Simulation summary

## rock-salt MgO, As on the O site, charge 0, 1 unpaired e⁻, defect conc. 1E20/cm³
HSE06 (partly with r2SCAN force constants) + T-matrix and Boltzmann transport results
remark: the same calculation in r2SCAN missed its lab check; leaves out scattering by the defect's spin or reorientation
reduction of the lattice thermal conductivity at 300 K: 39 %
added thermal resistivity at 300 K: 12 m K/kW

## rutile TiO2, (110) film strained 50% of the way to the lattice of WO2, space group Imma, the ideal rutile cell's axes a ≤ b, single domain at 0 K and fixed strain
GGA-PBEsol results
remark: the same calculation in r2SCAN+rVV10 missed its lab check; undoped rutile TiO2 comes out much too soft
mean static permittivity: 120
static permittivity normal to the film: 111
static permittivity along a: 91.7
static permittivity along b: 91.7
static permittivity along c: 178

## amorphous InGaZnO4 of low density (4.75 g/cm³), O atom (bonded to 2 In and 1 Ga; 3.94 Å from the defect) at an O vacancy holding one H (charge +1; as H on metal; the missing O was bonded to 3 In; nearest metals In at 2.2 Å, In at 2.2 Å, In at 3.0 Å, Zn at 3.2 Å and In at 3.7 Å)
LAK on r2SCAN geometries results
remark: such values missed their lab check; a learned potential made the glass
quadrupole coupling C_Q of ¹⁷O: 3.88 MHz

## H-elimination step cyclo[CH2CH2CH2CH2CH2CH2]* → cyclo[CH2CH2CH2CH2CH2CH]* + H* on an Co(0001) slab
harmonic transition-state theory on RPBE//rev-vdW-DF2 results
remark: the reactant is unbound in this method, so this means little
log10 of the forward rate constant in s⁻¹ (200 °C): 1.0
log10 of the forward rate constant in s⁻¹ (300 °C): 3.0
log10 of the forward rate constant in s⁻¹ (400 °C): 4.4

## solid Cr(C6H6)(CO)3, molecular crystal, space group P21/m, 2 formula units per primitive cell
rev-vdW-DF2 results
mean Cr-C bond length: 2.094 Å
shortest intermolecular O-H contact: 2.48 Å
shortest intermolecular C-H contact: 2.78 Å
shortest intermolecular O-C contact: 3.12 Å
shortest intermolecular Cr-O contact: 4.35 Å

## CHNH2_ads → CNH2_ads + H_ads on silicon-terminated TaSi2(10-12)
harmonic transition-state theory on rev-vdW-DF2 results
remark: this method missed its lab check on barriers; the surface itself rearranges
log10 of the forward rate constant in s⁻¹ (200 °C): 5.2
log10 of the forward rate constant in s⁻¹ (300 °C): 6.6
log10 of the forward rate constant in s⁻¹ (400 °C): 7.6
log10 of the backward rate constant in s⁻¹ (300 °C, per site at unit coverages): 5.4

## reaction Pt(CH3)2(cod)* → Pt(CH3)(cod)* + CH3* on Si-terminated PtSi(011) (axes b < a < c), cod: 1,5-cyclooctadiene
optB88-vdW//rev-vdW-DF2 results
remark: this method puts whole depositions too far uphill
reaction energy (each species adsorbed separately): -1.37 eV

## gas-phase dissociative electron attachment e⁻ + SiMe2I → SiMeI⁻ + CH3
PBE0-D3(BJ)//ωB97X-D3(BJ) results
remark: not checked against measurements
thermochemical threshold energy at 0 K: 1.26 eV

## alpha-cristobalite SiO2 (101) surface bearing 4.9 Cl per square nanometre, etch step (*O)3SiCl + H2O(g) → (*O)3Si(OH) + HCl(g) (H2O replacing Cl), in-plane supercell area: 1.63 nm2
r2SCAN+rVV10 results
remark: not checked against measurements
adsorption energy before reaction (negative if bound): -0.29 eV
reaction energy (from the separated reactants to the separated products): -0.20 eV
reaction energy (from the separated reactants to the adsorbed products, before desorption): -0.46 eV
desorption energy of the gaseous product: 0.26 eV

## MoO(NH)(OH) adsorbed on Mo/N-terminated β-Mo2N(001)
rev-vdW-DF2 results
remark: this method missed its lab check
formation energy (against Mo(s), NH3(g), H2O(g) and H2(g)): -2.38 eV

## aqueous cleavage of the Si-O bond of Si(CH=CH2)(OH)2-OSiH3 (a cluster model of a low-k film or a silane's monolayer) by F⁻, microsolvated by 3 extra waters, 1 mol/L etchant, associative route
ωB97M-V/SMD//B3LYP-D4 results
remark: this method missed its lab check
Gibbs energy of the reactant complex relative to the separated reactants (25 °C): 16.1 kJ/mol
Gibbs energy of the first transition state relative to the separated reactants (Si-F forms, 25 °C): 38.7 kJ/mol
Gibbs energy of the intermediate relative to the separated reactants (adduct, 25 °C): 33.7 kJ/mol
Gibbs energy of the second transition state relative to the separated reactants (Si-O breaks, 25 °C): 59.9 kJ/mol
Gibbs energy of the product complex relative to the separated reactants (25 °C): 31.9 kJ/mol

## gaseous TaI, name: tantalum monoiodide
binary-encounter-Bethe (BEB) theory on Hartree-Fock orbitals with an ωB97M-V threshold results
remark: not checked against measurements; Hartree-Fock's electronic state may differ from DFT's; a ground state's spin is unsure
total electron-impact ionization cross section at 50 eV: 11.8 Å²
total electron-impact ionization cross section at 70 eV: 11.5 Å²
total electron-impact ionization cross section at 100 eV: 10.5 Å²
total electron-impact ionization cross section at 200 eV: 7.64 Å²
total electron-impact ionization cross section at 500 eV: 4.23 Å²
total electron-impact ionization cross section at 1000 eV: 2.51 Å²